Simulation summary

Task: estimate the DFT-PBE result for Pt₃Ag (Cmmm) (remark: doubtful).
Answer: mean carrier speed at the Fermi energy 4.626 10⁵ m/s